Simulation summary

## alpha-quartz SiO2 in P3221, B on Si's site next to Mg on Si's site, charge -2, spin 1/2, about C1 symmetry
PBEsol on HSE06 geometries results
total spin population on the B atoms: -0.01 electrons
total spin population on the Mg atoms: 0.00 electrons
total spin population on the O atoms: 1.01 electrons
total spin population on the Si atoms: 0.00 electrons

## SiO2 on Si3N4, Si atom (bonded to 3 N at 1.83 to 1.91 Å; 0.0 Å from the defect's centre; 6.9 Å into the amorphous Si3N4 from the interface) at a Si dangling bond (backed by three N) (charge -1; 6.9 Å into the amorphous Si3N4 from the interface) in a stack
HSE06 ΔSCF results
remark: atoms' shifts narrowly missed their lab check; one small model of the interface; the frozen core made Si's shifts 12% too large in test molecules
Si 2p core-level shift relative to the same atom in the defect-free structure: -1.94 eV

## alpha-Al2O3 in R-3c, C on Al's site next to interstitial H, charge 0, C3 symmetry, atom: the defect's H, with 1 C as neighbours
r2SCAN results
ωE (stiffest axis, all other atoms clamped): 3544 cm-1
middle principal Einstein frequency of the atom with the rest of the lattice held fixed: 1366 cm-1
lowest principal Einstein frequency of the atom with the rest of the lattice held fixed: 1365 cm-1

## gaseous MgH, name: magnesium monohydride
binary-encounter-Bethe (BEB) theory on Hartree-Fock orbitals with an ωB97M-V threshold results
remark: not checked against measurements
peak total electron-impact ionisation cross-section: 4.81 Å²
incident electron energy at maximum ionization cross section: 36 eV

## aluminum arsenide in F-43m, Cd substituting for Al at the (110) antiphase boundary, laterally displaced from the ideal structure, net charge -1 e (e > 0)
PBEsol on r2SCAN geometries results
remark: not checked against measurements; the reference site may not be converged
ΔE_seg (site adjacent to the fault plane, nearest position, negative = segregation favored): 0.046 eV
ΔE_seg (most favorable site near the fault, negative = segregation favored): -0.104 eV

## the reaction SiCl2F* → SiCl2* + F* on Si-terminated Mo3Si(110)
harmonic transition-state theory on optB88-vdW//rev-vdW-DF2 results
remark: the same calculation in rev-vdW-DF2 missed its lab check on barriers
log₁₀ of the forward rate constant kf (s⁻¹) at 200 °C: 6.0
log₁₀ of the forward rate constant kf (s⁻¹) at 300 °C: 7.3
log₁₀ of the forward rate constant kf (s⁻¹) at 400 °C: 8.1
300 °C reverse rate constant per site at unit coverages, log10(k/s⁻¹): 10.0

## m-HfO2 (011) slab in vacuum (P21/c, 8 cation layers), 2 H2O adsorbed on each surface per 37 Å² cell
one-shot HSE06 on r2SCAN+rVV10 orbitals and geometries results
remark: not checked against measurements; sensitive to the arrangement of H; the k-mesh can miss a band edge
ionisation potential averaged over the two faces: 7.54 eV
average electron affinity (EA) of the top and bottom surfaces: 1.65 eV
calculated band gap (counting any surface states): 5.90 eV

## silicon in Fd-3m, tellurium replacing silicon at the intrinsic stacking fault on the (111) plane, net charge 0 e
PBEsol on rescaled r2SCAN geometries (VASP) results
remark: not checked against measurements
ΔE_seg (site adjacent to the fault plane, nearest position, negative = segregation favored): -0.144 eV

## BHCl adsorbed on Ni(111)
rev-vdW-DF2 results
shortest B-Ni distance (adsorbate B, surface Ni): 1.96 angstrom
shortest H-Ni distance (adsorbate H, surface Ni): 1.55 angstrom
d(B–H) in the adsorbate: 1.39 angstrom
d(B–Cl) in the adsorbate: 1.76 angstrom

## gaseous TaCl5(PMe3)
PBE0-D3(BJ) results
permanent dipole moment: 6.03 D
ε_HOMO: -7.92 eV
calculated HOMO–LUMO gap: 4.88 eV
zero-point vibrational energy (ZPVE): 319.1 kJ mol⁻¹
molar entropy under standard conditions of pressure, 298 K: 556 J/(mol K)
calculated harmonic wavenumber of the strongest IR absorption band: 349 cm-1

## palladium monosilicide in Pnma, slip along [100] on the (010) plane, slip between adjacent atomic layers 1.72 Å apart, cell setting with b < a < c
PBEsol on r2SCAN geometries results
remark: not checked against measurements
unstable stacking energy, atoms relaxed only perpendicular to the fault plane: 1384 mJ/m²

## H-atom loss on electron ionization of gaseous HfH2 (products: HfH⁺ + H + 2 e⁻)
ωB97M-V//ωB97X-D3(BJ) results
remark: not checked against measurements; spin-contaminated
Eth (thermochemical, 0 K): 9.66 eV

## the reaction CH3C(O)CHC(CH2)O* → CH2C(O)CHC(CH2)O* + H* on Ni/Si-terminated NiSi(010) (axes b < a < c)
rev-vdW-DF2 results
remark: not checked against measurements
reaction energy with each species adsorbed separately: 0.03 eV

## amorphous InGaZnO4, Ga atom (bonded to 4 O; 3.11 Å from the defect) at interstitial H (charge -1; as H on metal; nearest metals In at 1.8 Å, In at 1.9 Å, Ga at 3.1 Å, Ga at 3.2 Å and Zn at 3.4 Å)
LAK on r2SCAN geometries results
remark: such values missed their lab check; a learned potential made the glass; usually not the lowest form at this charge; includes a lasting rearrangement of the glass
nuclear quadrupole coupling constant C_Q of ⁷¹Ga: -13.5 MHz

## SnS-type monolayer SnS, at +2% strain along the armchair axis with the other axis held, uniform polarization reversal at fixed lattice, s is the path length over all atoms
r2SCAN+rVV10 results
remark: not checked against measurements
off-centre displacement of the metal atoms along the armchair axis at s = 0.15 Å: 0.39 angstrom
off-centre displacement of the metal atoms along the armchair axis at s = 0.32 Å: 0.27 angstrom
off-centre displacement of the metal atoms along the armchair axis at s = 0.49 Å: 0.15 angstrom
off-centre displacement of the metal atoms along the armchair axis at s = 0.67 Å: 0.05 angstrom
off-centre displacement of the metal atoms along the armchair axis at s = 0.85 Å: 0.00 angstrom

## amorphous phase of In-Ga-Zn-O with 1:3:2 cation stoichiometry, Ga atom (with a share of the trapped electrons; neighbours O at 1.84, 1.96 and 2.03 Å; nearest metal Zn at 2.53 Å; 1.61 Å from the defect) at an O vacancy (charge 0; the missing O was bonded to 1 In, 1 Ga and 1 Zn; nearest metals Zn at 1.5 Å, Ga at 1.6 Å, In at 2.5 Å, Ga at 3.1 Å and Ga at 3.1 Å)
r2SCAN results
remark: such values missed their lab check; a learned potential made the glass
nuclear quadrupole coupling constant C_Q of ⁷¹Ga: -25.1 MHz
quadrupole asymmetry parameter η: 0.85

## Mo(110) slab with a p(2×1) array of O adatoms in threefold-coordinated hollows (½ monolayer), surface Mo atom (bonded to O and 10 Mo, and to S of the adsorbate; 1.1 Å below the adsorbate-free surface's top heavy atom) beside intact adsorbed MeSH, areal coverage of 0.89 per square nanometer
RPBE ΔSCF on r2SCAN+rVV10 geometries results
remark: its lab check passed, but had no case like this; at best metastable, as a reacted form is lower
EB(Mo 3d5/2) (EF = 0, calibrated to one experimental line): 228.04 eV
Mo 3d5/2 chemical shift referenced to the substrate's own Mo 3d5/2 line: 0.15 eV

## cubic strontium titanate in Pm-3m, C-on-Sr substitution
r2SCAN with HSE06 band edges results
remark: the host's gap is unsure
(2+/0) CTL above the VBM: 3.21 eV
(2+/0) CTL below the CBM: 0.12 eV

## the aqueous cleavage of the Si-N bond of Si(SiH3)(NH2)2-NHSiH3 (a cluster model of silicon-rich nitride) by water, 3 further explicit waters, in pure water, associative path
LC-ωPBE-D3(BJ)/SMD//B3LYP-D4 results
remark: this method missed its lab check
ΔG of the reactant complex vs. separated reactants (25 °C): 14.0 kJ mol⁻¹
ΔG‡(TS1) vs. separated reactants (Si–O formation, 25 °C): 69.5 kJ mol⁻¹
ΔG of the first intermediate (adduct) vs. separated reactants at 25 °C: -10.6 kJ mol⁻¹
free energy of the hydrogen-transfer transition state TS2 with respect to the isolated reactants at 25 °C: 28.6 kJ mol⁻¹
free energy of intermediate 2 (an adduct) with respect to the isolated reactants at 25 °C: 25.8 kJ mol⁻¹
G_rel of the 3rd intermediate (adduct, T = 25 °C, zero at isolated reactants): 7.0 kJ mol⁻¹

## polar o-phase (Pca21) ZrO2 (010) film with 6 layers of metal ions and vacuum on both sides, P ∥ c, 3 H2O(ads) per face, 27 Å² cell
r2SCAN+rVV10 results
remark: not checked against measurements; some molecules are loosely bound and turn easily; sensitive to the arrangement of H
absolute vacuum-level difference between the two surfaces: 0.01 eV
shift in bulk-based ionization potential from the bare-slab value (averaged over both surfaces): -1.29 eV

## cobalt disilicide in Fm-3m, substrate-free layer, 1.13 nm thick, parallel to the (110) plane, 6 atomic planes, ordered array of 5 F adatoms per nm² on the upper surface
RPBE on rescaled r2SCAN geometries results
remark: not checked against measurements
adsorption energy per F atom relative to ½ F2 (negative = bound, no ZPE): -3.49 eV

## silicon carbodiimide nitride in Aea2, H interstitial defect
HSE06 results
remark: a lower state may be missing; the host's gap may be too narrow
(1+/1−) CTL above the VBM: 2.81 eV
(1+/1−) CTL below the CBM: 3.00 eV

## allyl cation formation by electron impact in the gas phase (e + Rh(C3H5) → C3H5⁺ + Rh + 2e)
PBE0-D3(BJ)//ωB97X-D3(BJ) results
remark: not checked against measurements; a ground state's spin is unsure; an atom's spin-orbit lowering may be too small
Eth (thermochemical, 0 K): 11.07 eV

## YF3 (010) surface, ligand transfer F* + AlCl(CH3)2 → CH3* + AlFCl(CH3), which hands CH3 to a top Y atom (originally bonded to 8 F), in-plane supercell area: 1.66 nm2
transition-state theory on ωB97M-V//r2SCAN+rVV10 results
remark: r2SCAN+rVV10 missed its lab check on barriers; a higher saddle may lie on the way; a lower path may exist; the products lie above the transition state
log10 of the gas-surface reaction rate per open site in s⁻¹ at 1 Torr and 350 °C, gas phase as the initial state: -0.6
log10 of the surface reaction rate constant in s⁻¹ at 150 °C, from the adsorbed state: -5.4
log10 of the surface reaction rate constant in s⁻¹ at 250 °C, from the adsorbed state: -2.0
log10 of the surface reaction rate constant in s⁻¹ at 350 °C, from the adsorbed state: 0.3

## clean Ru(0001) surface, reaction Ru(C6H6)(chd) → C12H13Ru* + H* (by C-H scission; Ru(C6H6)(chd) = (benzene)(1,3-cyclohexadiene)ruthenium), 1.01 nm² periodic slab model
r2SCAN+rVV10 results
remark: crowded by its periodic images
C–H separation at the saddle point for the bond that breaks: 1.54 angstrom
lower bound on the imaginary frequency of the transition state: 839 cm-1
ZPE correction to ETS (reference: separated reactants): -0.32 eV

## bare (10-10) surface of GaN, etch step COF2(g) → COF (on 1 Ga and 1 N) + F (on 1 Ga) (COF2 breaking its C-F bond), lateral cell size: 0.99 nm²
HSE06-D3(BJ)//r2SCAN+rVV10 results
remark: not checked against measurements
E_rxn (product minus isolated reactants): -3.62 eV

## amorphous In-Ga-Zn oxide (In:Ga:Zn = 2:1:1), Ga atom (bonded to 5 O at 1.86 to 2.10 Å), defect-free, quenched sample 2
LAK on r2SCAN geometries results
remark: such values missed their lab check; a learned potential made the glass
nuclear quadrupole coupling constant C_Q of ⁷¹Ga: -14.8 MHz

## Ge (Fd-3m) with P on 0.781% of the Ge sites (3.4×10²⁰ cm⁻³), periodic array of neutral dopants, at the undoped r2SCAN lattice, no spin-orbit coupling, conduction band edge taken at L
TASK on r2SCAN geometries results
remark: not checked against measurements
CBM-referenced Gamma-valley energy of the dopant-free host: -0.077 eV
change in Γ-valley energy upon doping, measured from the conduction band edge: -0.011 eV
undoped-host conduction valley offset from the CBM at 0.81 along Γ→X: 0.439 eV
Δ(E_valley − Ec), doped minus undoped, for the CB valley at 0.81 of Γ→X: -0.006 eV

## porous OSG (SiCOH) with CH3/Si = 2/3 (Si27C18O45H54 cell), reaction Si-CH3 + NH3 → Si-NH2 + CH4 of one molecule with one Si-CH3 bond, for one representative 1.83 Å Si–C bond, attacked Si coordinated by 3 O and 1 C, leaving C by 3 H and 1 Si, at 110°, 110° and 112° to the breaking bond
r2SCAN+rVV10 results
remark: this method missed its lab check on reaction energies; the glass is a bond-switching model
reaction Gibbs energy including by-product desorption to the gas phase at 25 °C and 1 bar of each gas: -0.65 eV
reaction Gibbs energy including by-product desorption to the gas phase at 400 °C and 1 bar of each gas: -0.62 eV
reaction Gibbs energy including by-product desorption to the gas phase at 900 °C and 1 bar of each gas: -0.56 eV

## tetragonal P42/nmc phase of ZrO2 in which silicon replaces 12.5% of the cations and fills consecutive cation planes normal to the polar phase's a axis one at a time, no external stress, supercell composition Zr28Si4O64
r2SCAN results
remark: not checked against measurements; the tetragonal cell is distorted, and is tetragonal only on average
shortest axis of the pseudocubic unit cell: 5.096 angstrom
middle pseudocubic lattice parameter: 5.107 angstrom
longest edge of the pseudocubic cell: 5.176 angstrom

## vacancy-compensated Ca-doped ZrO2 (monoclinic, P21/c) with 3.12% Ca on cation sites and 1.56% vacancies on O sites, in-plane cell vectors of the polar phase's (001) plane scaled by +3% biaxial strain, own orientation of lowest energy, one special quasi-random Zr31CaO63 cell
r2SCAN results
remark: not checked against measurements
direction-averaged clamped-strain static permittivity: 20.4
εzz(0) at fixed strain, z along the film normal, long and twofold axes perpendicular to z: 22.2
mean high-frequency relative permittivity: 4.77
smallest principal value of εr^S (static): 17.5
intermediate principal static dielectric constant at constant strain: 21.6
largest principal static relative permittivity ε^S: 22.2

## an extra Mo atom in amorphous HfAl2O5, mean over cells' lowest sites
DD-PBE0 on r2SCAN geometries results
remark: not checked against measurements; a learned potential made the glass
(5+/3+) CTL above the VBM: 3.02 eV
(3+/2+) CTL above the VBM: 4.10 eV